{"formula": "AlLiC", "sg": "F-43m", "xc": "PET-OMat-S (machine-learned potential)", "longitudinal speed of sound in a polycrystal [km/s]": 10.55, "transverse speed of sound in a polycrystal [km/s]": 6.894, "elastic Debye temperature [K]": 1047}
{"formula": "AlHfTi6", "sg": "P-6m2", "xc": "DFT (PBEsol)", "longitudinal speed of sound in a polycrystal [km/s]": 5.413, "transverse speed of sound in a polycrystal [km/s]": 2.707, "elastic Debye temperature [K]": 350.4}